{"formula": "(31-40)-plane 180° domain wall of wz-CuBr", "case": "IDB* inversion domain boundary, kinks every 3½ unit cells, wall step by motion of these kinks", "xc": "DFT-PBEsol", "remark": "not checked against measurements; the functionals may have ended in unlike forms of the wall", "domain wall energy density [mJ/m²]": -9.6}
{"formula": "180° domain wall on the (100) plane in tetragonal Pb0.667Ca0.333TiO3", "case": "1 random config., N_sites = 180", "xc": "r2SCAN on r2SCAN+rVV10 geometries", "remark": "not checked against measurements; the walls aren't all flat", "domain wall energy density [mJ/m²]": 175, "mean areal energy barrier for flat-wall motion over one step [mJ/m²]": 150}